Simulation summary

Task: estimate the PET-OMAD-S (machine-learned potential) result for tetragonal Pd5CuCd4 [P4/mmm] (uniaxial strain ε = +3% along [110]).
Answer: energy relative to the unstrained cell 4.000 meV/atom and uniaxial stress, positive in tension 2.590 GPa

Task: estimate the DFT (PBEsol) result for orthorhombic La2Pt2SiGe3 [Amm2] (uniaxial strain ε = -3% along [001]) (remark: doubtful).
Answer: energy relative to the unstrained cell 7.421 meV/atom

Q: What does EAM (force field) give for orthorhombic MoNi3 [Pmmn] (+0.8% isotropic strain within the (001) plane)?
A: The energy relative to the unstrained cell is 0.867 meV/atom and the mean in-plane stress, positive in tension is 1.445 GPa.

Q: What does DFT (LDA) give for cubic WCo7 [Fm-3m] (+2% isotropic strain within the (001) plane)?
A: The energy relative to the unstrained cell is 6.967 meV/atom and the mean in-plane stress, positive in tension is 5.569 GPa.

Task: estimate the HSE12s+SOC result for tetragonal PtPd2Au [P4/mmm] (+1% isotropic strain within the (001) plane) (remark: doubtful).
Answer: energy relative to the unstrained cell 1.311 meV/atom

Q: What does MACE-MPA-0 (machine-learned potential) give for Co3Cu3Al2 [Amm2] (-0.75% biaxial strain in the (001) plane)?
A: The energy relative to the unstrained cell is 1.028 meV/atom and the mean in-plane stress, positive in tension is -1.891 GPa.

Task: estimate the r2SCAN+D3(BJ) result for rhombohedral Bi2Se2Te [R3m] (+3% (0001) biaxial strain, out-of-plane dimension fixed).
Answer: energy relative to the unstrained cell 16.48 meV/atom and mean in-plane stress, positive in tension 2.713 GPa

Q: What does PET-OMAD-S (machine-learned potential) give for YCuSnS3 [P21/m] (+1.5% biaxial strain in the (001) plane)?
A: The energy relative to the unstrained cell is 2.233 meV/atom and the mean in-plane stress, positive in tension is 1.103 GPa.

Task: estimate the PET-OMat-S (machine-learned potential) result for orthorhombic CoNiAl2 [Pmma] (+1% isotropic strain within the (010) plane).
Answer: energy relative to the unstrained cell 1.530 meV/atom and mean in-plane stress, positive in tension 2.103 GPa

Q: What does PET-OMat-S+D3(BJ) (machine-learned potential) give for rhombohedral LaHgSbS [R-3m] (-3.6% (0001) biaxial strain, out-of-plane dimension fixed)?
A: The energy relative to the unstrained cell is 34.68 meV/atom and the mean in-plane stress, positive in tension is -5.952 GPa.

Q: What does PET-OMat-S (machine-learned potential) give for Co5Ni3 [Cmmm] (+0.75% uniaxial strain along [100])?
A: The energy relative to the unstrained cell is 0.248 meV/atom and the uniaxial stress, positive in tension is 1.009 GPa.

Q: What does PET-MAD-S 1.6 (machine-learned potential) give for GaAlN2 [Cm] (-2.4% biaxial strain in the (001) plane)?
A: The energy relative to the unstrained cell is 15.50 meV/atom and the mean in-plane stress, positive in tension is -9.854 GPa.

Q: What does MACE-MPA-0 (machine-learned potential) give for In3GaAs3P [P4/mmm] (-1.2% biaxial strain in the (001) plane)?
A: The energy relative to the unstrained cell is 3.022 meV/atom and the mean in-plane stress, positive in tension is -1.903 GPa.

Task: estimate the DFT (r2SCAN) result for tetragonal Ag2CuInS4 [I-42m] (-0.8% isotropic strain within the (001) plane).
Answer: energy relative to the unstrained cell 0.374 meV/atom and mean in-plane stress, positive in tension -0.386 GPa

Q: What does PET-OMat-S (machine-learned potential) give for monoclinic InCrO2 [C2/m] (-1.5% isotropic strain within the (010) plane)?
A: The energy relative to the unstrained cell is 5.462 meV/atom and the mean in-plane stress, positive in tension is -4.569 GPa.

Q: What does DFT (PBEsol) give for trigonal AuPbBi [P3m1] (+2% (0001) biaxial strain, out-of-plane dimension fixed) (remark: doubtful)?
A: The energy relative to the unstrained cell is 4.029 meV/atom.

Task: estimate the DFT (r2SCAN) result for monoclinic Ca2Ti2SnO8 [C2/m] (uniaxial strain ε = -3% along [001]).
Answer: energy relative to the unstrained cell 7.110 meV/atom and uniaxial stress, positive in tension -5.756 GPa

Q: What does SevenNet-0 (machine-learned potential) give for FeIr8 [I4/mmm] (+3% biaxial strain in the (001) plane, other dimensions held)?
A: The energy relative to the unstrained cell is 39.17 meV/atom and the mean in-plane stress, positive in tension is 13.10 GPa.

Task: estimate the SevenNet-l3i5 (machine-learned potential) result for Zn7Cu [Fmmm] (-1.5% biaxial strain in the (010) plane).
Answer: energy relative to the unstrained cell 1.523 meV/atom and mean in-plane stress, positive in tension -1.161 GPa

Task: estimate the TM result for B-Ta2O5 (uniaxial strain ε = +0.75% along [100]).
Answer: energy relative to the unstrained cell 0.459 meV/atom and uniaxial stress, positive in tension 1.838 GPa

Q: What does EAM (force field) give for monoclinic Pt3Ag7 [C2/m] (+0.75% isotropic strain within the (001) plane)?
A: The energy relative to the unstrained cell is 1.051 meV/atom and the mean in-plane stress, positive in tension is 1.409 GPa.

Q: What does SevenNet-l3i5 (machine-learned potential) give for tetragonal Mn5Fe2Co3 [P4/mmm] (-2% isotropic strain within the (100) plane)?
A: The energy relative to the unstrained cell is -1.785 meV/atom and the mean in-plane stress, positive in tension is 0.945 GPa.

Q: What does PET-OMat-S (machine-learned potential) give for cubic NbNi2 [Fd-3m] (-1.6% isotropic strain within the (001) plane)?
A: The energy relative to the unstrained cell is 6.399 meV/atom and the mean in-plane stress, positive in tension is -5.061 GPa.

Q: What does non-SCC DFTB (tight binding) give for keatite (SiO2) (+1.5% axial strain along [001] at fixed cross-section)?
A: The energy relative to the unstrained cell is 0.279 meV/atom and the uniaxial stress, positive in tension is 0.525 GPa.

Q: What does DFT (r2SCAN) give for monoclinic BaAg2GeS3Se [P21] (-1% isotropic strain within the (100) plane)?
A: The energy relative to the unstrained cell is 1.061 meV/atom and the mean in-plane stress, positive in tension is -0.646 GPa.

Task: estimate the PET-OMat-S (machine-learned potential) result for rhombohedral Cd5Mg2Te7 [R3m] (-2.4% axial strain along [0001] at fixed cross-section).
Answer: energy relative to the unstrained cell 3.748 meV/atom and uniaxial stress, positive in tension -1.414 GPa

Task: estimate the MACE-MPA-0 (machine-learned potential) result for rhombohedral TiIn2AlO6 [R3] (-2% isotropic strain within the (0001) plane).
Answer: energy relative to the unstrained cell 9.254 meV/atom and mean in-plane stress, positive in tension -6.665 GPa

Q: What does SevenNet-l3i5 (machine-learned potential) give for cubic W3Au [Pm-3n] (uniaxial strain ε = +1.6% along [111])?
A: The energy relative to the unstrained cell is 1.271 meV/atom and the uniaxial stress, positive in tension is 1.556 GPa.

Task: estimate the PET-OMat-S (machine-learned potential) result for rhombohedral InGa3Sb3As [R3m] (uniaxial strain ε = -2% along [11-20]).
Answer: energy relative to the unstrained cell 2.831 meV/atom and uniaxial stress, positive in tension -1.508 GPa

Q: What does SevenNet-0 (machine-learned potential) give for 21H-SiC (+1% isotropic strain within the (0001) plane)?
A: The energy relative to the unstrained cell is 3.079 meV/atom and the mean in-plane stress, positive in tension is 4.625 GPa.

Task: estimate the hybrid DFT (HSE06) result for tetragonal Hf3Ga2 [P4/mbm] (+3% isotropic strain within the (001) plane) (remark: doubtful).
Answer: energy relative to the unstrained cell 3.173 meV/atom

Q: What does r2SCAN+D3(BJ) give for rhombohedral Ti3PtS8 [R-3m] (+4.5% isotropic strain within the (0001) plane)?
A: The energy relative to the unstrained cell is 34.12 meV/atom and the mean in-plane stress, positive in tension is 6.028 GPa.